Simulation summary

RPBE//r2SCAN+rVV10 run on InP(110) slab, initially bare, with I surface coverage of 1.4 atoms per square nanometre, removal of one surface atom as InI(g), simulation cell with a 1.47 nm² cross-section parallel to the surface (remark: not checked against measurements; an upper bound) finished: removal energy (at the easiest site found, with any ligands taken from the surface) = 1.40 eV